When holes in Nb2NiRuSn2 (I-42d) is calculated with HSE06 with spin–orbit coupling, the highest power factor normalised by the relaxation time at 300 K with a Seebeck coefficient of magnitude no less than 100 microvolts per K is 18 ×10¹⁰ W/(m K² s).
We ran r²SCAN with spin–orbit coupling on electrons in orthorhombic NaClO4 (Cmcm) and found that its maximum power factor divided by relaxation time at 300 K is 3.2 ×10¹⁰ W/(m K² s), its maximum power factor divided by relaxation time at 600 K is 8.9 ×10¹⁰ W/(m K² s) and its maximum power factor divided by relaxation time at 900 K is 16 ×10¹⁰ W/(m K² s).
We ran HSE06 with spin–orbit coupling on hole carriers in triclinic hafnium titanate (HfTiO$_4$) (P$\bar{1}$, no. 2) and found that its maximum power factor divided by relaxation time at 300 K is 16 ×10¹⁰ W/(m K² s), its maximum power factor divided by relaxation time at 600 K is 39 ×10¹⁰ W/(m K² s) and its maximum power factor divided by relaxation time at 900 K is 52 ×10¹⁰ W/(m K² s).
When hole carriers in tetragonal PdK$_2$CsF$_5$ (P4/mbm, no. 127) is calculated with r²SCAN with spin–orbit coupling (remark: The holes are so heavy that they may hop rather than move in bands, which the calculation assumes), the maximum power factor divided by relaxation time at 300 K is 1.3 ×10¹⁰ W/(m K² s), the maximum power factor divided by relaxation time at 600 K is 1.2 ×10¹⁰ W/(m K² s) and the maximum power factor divided by relaxation time at 900 K is 1.1 ×10¹⁰ W/(m K² s).
When hole carriers in orthorhombic SnBa$_3$O$_4$ (Pmn2$_1$, no. 31) is calculated with HSE06 with spin–orbit coupling, the maximum power factor divided by relaxation time at 300 K is 7.1 ×10¹⁰ W/(m K² s), the maximum power factor divided by relaxation time at 600 K is 19 ×10¹⁰ W/(m K² s) and the maximum power factor divided by relaxation time at 900 K is 31 ×10¹⁰ W/(m K² s).
We ran HSE06 with spin–orbit coupling on holes in CuAlZrS4 (Imma) and found that its maximum power factor divided by relaxation time at 300 K is 15 ×10¹⁰ W/(m K² s), its maximum power factor divided by relaxation time at 600 K is 36 ×10¹⁰ W/(m K² s) and its maximum power factor divided by relaxation time at 900 K is 58 ×10¹⁰ W/(m K² s).
We ran r²SCAN with spin–orbit coupling on hole carriers in tetragonal ZnHgSe$_2$ (P$\bar{4}$m2, no. 115) (remark: The undoped crystal's own electrons and holes change the coefficient by 10 μV/K or more up to 10¹⁸ per cm³ at 600 K and up to 10¹⁹ at 900 K, and the second set's often at heavier doping and lower temperature too. Those values, of which some even have their sign reversed, hang on the gap, and on giving electrons and holes the same relaxation time. r2SCAN usually makes a gap too narrow. HSE06 gives these bands a gap of 0.79 eV) and found that its highest power factor normalised by the relaxation time at 300 K with a Seebeck coefficient of magnitude no less than 100 microvolts per K is 6.5 ×10¹⁰ W/(m K² s) and its highest power factor normalised by the relaxation time at 600 K with a Seebeck coefficient of magnitude no less than 100 microvolts per K is 22 ×10¹⁰ W/(m K² s).
We ran r²SCAN with spin–orbit coupling on electron transport in tetragonal Sc$_2$Ba$_3$O$_5$S (P4/mmm, no. 123) and found that its maximum power factor divided by relaxation time at 300 K is 4.5 ×10¹⁰ W/(m K² s), its maximum power factor divided by relaxation time at 600 K is 14 ×10¹⁰ W/(m K² s) and its maximum power factor divided by relaxation time at 900 K is 23 ×10¹⁰ W/(m K² s).
We ran r²SCAN with spin–orbit coupling on electron transport in trigonal SnZnMgF$_6$ (P312, no. 149) and found that its highest power factor normalised by the relaxation time at 300 K with a Seebeck coefficient of magnitude no less than 100 microvolts per K is 3.3 ×10¹⁰ W/(m K² s) and its highest power factor normalised by the relaxation time at 600 K with a Seebeck coefficient of magnitude no less than 100 microvolts per K is 20 ×10¹⁰ W/(m K² s).
When electron transport in cubic perovskite cesium strontium fluoride is calculated with HSE06 with spin–orbit coupling, the maximum power factor divided by relaxation time at 300 K is 2.8 ×10¹⁰ W/(m K² s), the maximum power factor divided by relaxation time at 600 K is 7.9 ×10¹⁰ W/(m K² s) and the maximum power factor divided by relaxation time at 900 K is 14 ×10¹⁰ W/(m K² s).
When electron transport in triclinic Bi$_4$Ba$_8$O$_{17}$ (P1, no. 1) is calculated with HSE06 with spin–orbit coupling, the maximum power factor divided by relaxation time at 300 K is 6.2 ×10¹⁰ W/(m K² s), the maximum power factor divided by relaxation time at 600 K is 16 ×10¹⁰ W/(m K² s) and the maximum power factor divided by relaxation time at 900 K is 22 ×10¹⁰ W/(m K² s).
When electron transport in hexagonal PbCuY (P6$_3$mc, no. 186) is calculated with HSE06 with spin–orbit coupling, the maximum power factor divided by relaxation time at 300 K is 2.0 ×10¹⁰ W/(m K² s), the maximum power factor divided by relaxation time at 600 K is 7.8 ×10¹⁰ W/(m K² s) and the maximum power factor divided by relaxation time at 900 K is 15 ×10¹⁰ W/(m K² s).